Q: What does PBEsol give for orthorhombic Cu2GeSe3 (space group Imm2) (+1% biaxial strain in the (010) plane, other dimensions held)?
A: The density of electronic states g(E) within roughly 0.2 eV on either side of the Fermi level is 0.167 states/eV per atom, the strain energy is 2.158 meV per atom and the average of the two in-plane principal stresses (tension taken as positive) is 1.582 GPa.